DFT results

## CeOBr (P4/nmm)
r2SCAN+rVV10 results
formation enthalpy: -3.22 eV atom⁻¹

## Pd₉RhTi₂ (P4/mmm)
r²SCAN results
formation enthalpy: -0.42 eV atom⁻¹

## Y2Ag3In (Fmmm)
r²SCAN results
formation enthalpy: -0.36 eV atom⁻¹

## BaAgScSeS2 (Cmcm)
r²SCAN results
formation enthalpy: -1.69 eV atom⁻¹

## Li4Pr3Ge4 (Immm)
r²SCAN results
formation enthalpy: -0.75 eV atom⁻¹

## Bi₂Sr₂Se₅ (P3̄m1)
r2SCAN+rVV10 results
formation enthalpy: -1.27 eV atom⁻¹

## Ti4GeC2P (P-6m2)
r²SCAN results
formation enthalpy: -1.01 eV atom⁻¹

## AgRh₂La₄ (Cc)
r²SCAN results
formation enthalpy: -0.56 eV atom⁻¹